Simulation summary

| crystal | symmetry | system | theory | remark | result |
|---|---|---|---|---|---|
| bare W(110) | - | HfCl4 adsorbed on a full inhibitor layer of (dimethylamino)trimethylsilane (bound by SiMe3(NMe2) → SiC5H14N* + ½ H2; 2.0 per nm²), 1.48 nm² cell | optB88-vdW//r2SCAN+rVV10 | not checked against measurements; it binds more strongly between the inhibitors | E_ads of the molecule (negative = bound) -0.52 eV |
| corundum (aluminum oxide) | - | iridium atom occupying an aluminum lattice site, net spin 1 μB at charge -3 and 0 μB at charge -4 | HISS | one charge is never the lowest (negative U); an unsure charge correction; one vibration describes it poorly; such barriers missed their lab check, and real ones can be far lower | electron capture barrier Eb (classical, CCD, initial charge state q = -3) 0.03 eV; ΔEb for e⁻ capture (Marcus), initial charge state -3 0.00 eV |
| the gas-phase ligand exchange WOF4 + Zn(C2H5)2 → WO(C2H5)F3 + Zn(C2H5)F | - | - | PW6B95-D3(BJ)//ωB97X-D3(BJ) | not checked against measurements | ΔrH(298 K) 6.6 kJ/mol |
| amorphous indium gallium oxide (In:Ga = 3:1 in atomic ratio) with interstitial hydrogen | - | - | HISS | a learned potential made the glass; not checked against measurements | inter-sample SD of the (+1/-1) defect transition level from each charge state's minimum-energy site (non-hydride configurations excluded at q = -1) 0.17 eV |
| a free-standing (001) film of 6 cation layers cut from polar orthorhombic (Pca21) HfO2 | - | polar axis c, with 1 × (F⁻ added on the positive face and H⁺ added on the negative face) per 26 Å² cell | one-shot HSE06 on r2SCAN+rVV10 orbitals and geometries | this method missed its lab check; sensitive to the arrangement of H; the k-mesh can miss a band edge | bulk-referenced ionization potential of the positively polarized surface 7.53 eV; IP (bulk VBM, P⁻ surface) 7.61 eV |
| zincblende gallium arsenide | F-43m | silicon atom occupying a gallium lattice site, charge +1, no free-carrier scattering, 1e20 defects/cm³ | r2SCAN + T-matrix and Boltzmann transport | this method missed its lab check on dopants that give free carriers; the defect's scattering is probably a little low | ⟨τph-def⁻¹⟩ at 0.5 THz 0.0055 ns⁻¹; ⟨τph-def⁻¹⟩ at 1 THz 0.11 ns⁻¹; ⟨τph-def⁻¹⟩ at 1.5 THz 0.84 ns⁻¹; ⟨τph-def⁻¹⟩ at 2 THz 6.9 ns⁻¹; ⟨τph-def⁻¹⟩ at 3 THz 46 ns⁻¹; ⟨τph-def⁻¹⟩ at 4 THz 4.9 ns⁻¹ |
| ε-InNi | P6/mmm | - | LAK | not checked against measurements | resistivity–mean free path product for transport along a, constant-λ approximation 36.5 ×10⁻¹⁶ Ω m²; resistivity–mean free path product for transport along c, constant-λ approximation 6.09 ×10⁻¹⁶ Ω m²; direction-averaged ρ₀λ product (constant mean free path approximation) 13.7 ×10⁻¹⁶ Ω m² |
| beta-silicon nitride | P63/m | aluminum–vacancy defect pair (Al_Si–Vac_N), in its lowest form at each charge | HSE06 | the supercell may bias an open shell's anisotropy; not checked against measurements | (0/-1) charge transition level above the VBM at -1.5% hydrostatic volume change 3.632 eV; (0/-1) charge transition level above the VBM at +1.5% hydrostatic volume change 3.530 eV; Fermi level above EV at which the stable charge state changes between 0 and -1, with -2% biaxial strain in the (001) plane 3.779 eV; Fermi level above EV at which the stable charge state changes between 0 and -1, with +2% biaxial strain in the (001) plane 3.419 eV; (0/-1) charge transition level above the VBM at -1% strain under uniaxial stress along [100], most favorable defect orientation 3.565 eV; (0/-1) charge transition level above the VBM at +1% strain under uniaxial stress along [100], most favorable defect orientation 3.478 eV |
| zincblende boron nitride | - | aluminum atom occupying a boron lattice site, neutral | HSE06 | - | direction-independent on-site spring constant k of aluminum 39.3 eV/Å² |
| Σ31 (651)[-111] symmetric tilt grain boundary in rock-salt TiN | - | - | r2SCAN | not checked against measurements | separation work with plain, relaxed crystal surfaces as the final state 3.63 J/m^2; perfect-crystal cleavage energy for the planes of the boundary 5.87 J/m^2 |
| gaseous RuH2(PF3)2 | - | name: dihydridobis(trifluorophosphine)ruthenium | binary-encounter-Bethe (BEB) theory on Hartree-Fock orbitals with an ωB97M-V threshold | not checked against measurements; Hartree-Fock's electronic state may differ from DFT's | maximum total electron-impact ionization cross section 15.9 Å²; electron energy at the ionization cross section maximum 101 eV |
| amorphous SiO2 surface with an OH density of 4.1 nm⁻² | - | reaction O-H* + Ru(C6H6)(chd) → O-Ru(C6H6)(chd·H)* (Ru(C6H6)(chd) = (benzene)(1,3-cyclohexadiene)ruthenium), 1.45 nm² cell | rev-vdW-DF2//r2SCAN+rVV10 | r2SCAN+rVV10 missed its lab check on barriers; a lower path may exist; one patch of a glass that a learned potential made; the slab has a lower form | activation barrier relative to the adsorbed state 0.73 eV; TS energy relative to separated reactants -0.23 eV |